First-principles data

When Ba2Zn7Sn (P-4m2) (on the lattice of Ba2Zn7Al) is calculated with r²SCAN, the mean distance to the nearest neighbour is 2.801 Å and the mean distance from the Sn site to its 4 nearest neighbours is 2.725 Å.
We ran r²SCAN on CsBrF6 (cesium hexafluorobromate(V)) (R-3m) and found that its formation energy is -1.6 eV/atom.
When KLiMnCl6 (P312) is calculated with MACE-MPA-0 (machine-learned potential), the volume is 28 Å³/atom.
When AgSc2CSn (P4/mmm) is calculated with r2SCAN-L, the density of states within about 0.2 eV of the Fermi level is 0.388 states/eV per atom.
When CrAu6In (P4/mmm) (no spin) is calculated with GGA-PBEsol, the calculated band gap is 0.0 eV.
We ran HSE12s on LuGaH4F2 (I4/mmm) and found that its calculated band gap is 3.4 eV.
We ran r2SCAN50 on C24H20Si (P-421c) (+1% biaxial strain in the (110) plane, other dimensions held) and found that its calculated smallest direct gap is 7.689 eV.
We ran DFT-LDA on CdMn3Se2Te2 (R3m) (at 1.5 GPa) (remark: not the ground state) and found that its magnetic moment is 1.8 μB/atom.
We ran HSE on Pb4SnSe2Te3 (R-3m) and found that its calculated smallest direct gap is 0.770 eV.
When CePt4In (F-43m) is calculated with HSE, the calculated band gap is 0.0 eV. Experiment gives it a band gap of 0 eV (cubic, a metal, no gap).
When CaPdIn6 (P4/mmm) is calculated with HSE, the calculated band gap is 0.0 eV.
We ran N12 on NiPtCu12 (P-1) and found that its density of states within about 0.4 eV of the Fermi level is 0.388 states/eV per atom.